1. α-Al2O3 in R-3c, Ge on Al's site, charge -2, spin 1/2, about C3 symmetry, nucleus: Al with 6 O at 1.78 to 2.00 Å, 4.04 Å from the atom with the most spin, mean of 3 alike: HSE06 (remark: this charge is never the stable one; the isotropic part lacks core polarization) principal ²⁷Al hyperfine coupling of smallest magnitude 2.26 MHz, aluminum-27 A-tensor principal value ranked second by magnitude 2.70 MHz, aluminum-27 A-tensor principal value with the largest magnitude 3.57 MHz
2. 2H-AlN, nearest-neighbor O_N–V_N pair, charge +1, spin 1/2, about Cs symmetry, nucleus: Al with 3 N at 1.85 to 1.86 Å and 1 O at 1.90 Å, 3.19 Å from the atom with the most spin: HSE06 (remark: the isotropic part lacks core polarization) principal ²⁷Al hyperfine coupling of smallest magnitude 10.1 MHz, aluminum-27 A-tensor principal value ranked second by magnitude 10.3 MHz, aluminum-27 A-tensor principal value with the largest magnitude 14.2 MHz